Compound  Case  Method  Remark  Log10 of the desorption rate constant in s⁻¹ (200 °C)  Log10 of the desorption rate constant in s⁻¹ (300 °C)  Log10 of the desorption rate constant in s⁻¹ (400 °C)
CH3NH2 adsorbed on Rh(111)  -  detailed balance with unit sticking on RPBE//rev-vdW-DF2  the same calculation in rev-vdW-DF2 missed its lab check on binding energies  11.2  12.1  12.7
NH3(ads) on RuAl(100) with Al termination  -  detailed balance with unit sticking on optB88-vdW//rev-vdW-DF2  the same calculation in rev-vdW-DF2 missed its lab check on binding energies  6.4  7.9  8.9
HCl adsorbed on Mo/N-terminated β-Mo2N(001)  -  detailed balance with unit sticking on r2SCAN+rVV10//rev-vdW-DF2  the same calculation in rev-vdW-DF2 missed its lab check on binding energies; some starts fell apart, so it may be short-lived  8.9  9.7  10.3
cyclo[C(CH2)CHCHCHCH] adsorbed on Ir(111)  -  detailed balance with unit sticking on optB88-vdW//rev-vdW-DF2  the same calculation in rev-vdW-DF2 missed its lab check on binding energies  -17.8  -11.4  -6.9
EtCpH adsorbed on Si-terminated IrSi(011) (axes b < a < c)  EtCpH: 1-ethylcyclopentadiene  detailed balance with unit sticking on r2SCAN+rVV10//rev-vdW-DF2  the same calculation in rev-vdW-DF2 missed its lab check on binding energies  -5.3  -1.1  1.9
AlH2(Me-amd) adsorbed on the Al/Ir-terminated (110) surface of IrAl  Me-amd: N,N'-dimethylacetamidinate  detailed balance with unit sticking on RPBE//rev-vdW-DF2  the same calculation in rev-vdW-DF2 missed its lab check on binding energies; a bond is so stretched that an adsorbate may be little more than its pieces  -14.3  -8.8  -5.0
Al(CH3)2Cl adsorbed on Al-terminated γ-TiAl(110)  -  detailed balance with unit sticking on optB88-vdW//rev-vdW-DF2  the same calculation in rev-vdW-DF2 missed its lab check on binding energies  4.9  7.1  8.7
CH3CCH adsorbed on CoAl(110) exposing both Al and Co atoms  -  detailed balance with unit sticking on optB88-vdW//rev-vdW-DF2  the same calculation in rev-vdW-DF2 missed its lab check on binding energies  -11.5  -6.4  -2.9
CH2CHCCH adsorbed on Mo/Si-terminated tetragonal MoSi2(110)  -  detailed balance with unit sticking on optB88-vdW//rev-vdW-DF2  the same calculation in rev-vdW-DF2 missed its lab check on binding energies  -14.1  -8.2  -4.0
SiHCl3(ads) on CoSi2(111) with Si termination  -  detailed balance with unit sticking on r2SCAN+rVV10//rev-vdW-DF2  the same calculation in rev-vdW-DF2 missed its lab check on binding energies  12.2  12.7  13.1
AlH(CH3)Cl adsorbed on Al3Sc(111) exposing both Al and Sc atoms  -  detailed balance with unit sticking on RPBE//rev-vdW-DF2  the same calculation in rev-vdW-DF2 missed its lab check on binding energies; some starts fell apart, so it may be short-lived  7.1  8.8  10.0
Mo(PF3)6 on Mo(110)  -  detailed balance with unit sticking on optB88-vdW//rev-vdW-DF2  the same calculation in rev-vdW-DF2 missed its lab check on binding energies  12.1  13.1  13.8
Ti(CH3)2Cp2 adsorbed on Al-terminated Al3Ti(110)  -  detailed balance with unit sticking on optB88-vdW//rev-vdW-DF2  the same calculation in rev-vdW-DF2 missed its lab check on binding energies; some starts fell apart, so it may be short-lived  10.1  11.3  12.1
Al(CH3CH(CH2)CH3)2(iPr-amd) adsorbed on Al/Ni-terminated NiAl(110)  iPr-amd: N,N'-diisopropylacetamidinate  detailed balance with unit sticking on optB88-vdW//rev-vdW-DF2  the same calculation in rev-vdW-DF2 missed its lab check on binding energies  5.2  7.6  9.2
CH3CHCH2/C49-TiSi2(021) (Si-terminated, a < c < b)  -  detailed balance with unit sticking on rev-vdW-DF2  this method missed its lab check on binding energies  6.3  8.3  9.6
Cu(111) surface with adsorbed Cu(acac)2  acac: acetylacetonate  detailed balance with unit sticking on optB88-vdW//rev-vdW-DF2  the same calculation in rev-vdW-DF2 missed its lab check on binding energies  -1.0  2.2  4.5
SiH3OC(CH3)(CHC(CH3)(O)) adsorbed on Pt(111)  -  detailed balance with unit sticking on r2SCAN+rVV10//rev-vdW-DF2  the same calculation in rev-vdW-DF2 missed its lab check on binding energies; a lower, chelated state may have been missed  0.9  3.8  5.9
SiI3OC(CH3)(CHC(CH3)(O)) adsorbate on the Si-terminated (111) surface of NiSi2  -  detailed balance with unit sticking on r2SCAN+rVV10//rev-vdW-DF2  the same calculation in rev-vdW-DF2 missed its lab check on binding energies; a lower, chelated state may have been missed  -2.6  1.3  4.0
HMe-amd adsorbed on Al/Rh-terminated RhAl(110)  HMe-amd: N,N'-dimethylacetamidine  detailed balance with unit sticking on rev-vdW-DF2  this method missed its lab check on binding energies  5.9  8.3  10.0
SiH2Cl2 on Si-terminated tetragonal WSi2(112)  -  detailed balance with unit sticking on rev-vdW-DF2  this method missed its lab check on binding energies  12.2  12.7  13.0
WO2I2 on W(110)  -  detailed balance with unit sticking on r2SCAN+rVV10//rev-vdW-DF2  the same calculation in rev-vdW-DF2 missed its lab check on binding energies; some starts fell apart, so it may be short-lived  -45.0  -34.0  -26.2
H2 on Co(0001)  -  detailed balance with unit sticking on rev-vdW-DF2  this method missed its lab check on binding energies  11.6  12.1  12.3
HCOOH on Ni(111)  -  detailed balance with unit sticking on optB88-vdW//rev-vdW-DF2  the same calculation in rev-vdW-DF2 missed its lab check on binding energies  9.2  10.4  11.2
Al(CH3)F2 on Ru(0001)  -  detailed balance with unit sticking on optB88-vdW//rev-vdW-DF2  the same calculation in rev-vdW-DF2 missed its lab check on binding energies; some starts fell apart, so it may be short-lived  2.2  4.8  6.5
MoOI4(ads) on Mo5Si3(110) with Si termination  -  detailed balance with unit sticking on optB88-vdW//rev-vdW-DF2  the same calculation in rev-vdW-DF2 missed its lab check on binding energies; some starts fell apart, so it may be short-lived  -27.0  -19.0  -13.4
Si-terminated TiSi(210) (lattice constants b < c < a) with adsorbed CH3I  -  detailed balance with unit sticking on rev-vdW-DF2  this method missed its lab check on binding energies  6.0  7.5  8.6
SiCl2/PtSi(011), Si-terminated, axes b < a < c  -  detailed balance with unit sticking on optB88-vdW//rev-vdW-DF2  the same calculation in rev-vdW-DF2 missed its lab check on binding energies  -4.5  -0.7  1.8
SiF3CH3 adsorbed on NiSi(111) exposing both Ni and Si atoms  -  detailed balance with unit sticking on rev-vdW-DF2  this method missed its lab check on binding energies  12.6  13.0  13.3
Rh(C2H4)2Cp adsorbed on Si-terminated MnP-type RhSi(011) (axes b < a < c)  -  detailed balance with unit sticking on rev-vdW-DF2  this method missed its lab check on binding energies  8.6  10.2  11.3
AlH2(hfac) adsorbed on Al-terminated θ-CuAl2(001)  hfac: hexafluoroacetylacetonate  detailed balance with unit sticking on rev-vdW-DF2  this method missed its lab check on binding energies  -9.3  -4.4  -0.9
CpH adsorbed on Si-terminated NbSi2(10-12)  -  detailed balance with unit sticking on optB88-vdW//rev-vdW-DF2  the same calculation in rev-vdW-DF2 missed its lab check on binding energies  4.7  7.1  8.7
TaBr3(ads) on TaSi2(10-12) with Si termination  -  detailed balance with unit sticking on RPBE//rev-vdW-DF2  the same calculation in rev-vdW-DF2 missed its lab check on binding energies; the surface itself rearranges  -13.8  -8.1  -4.2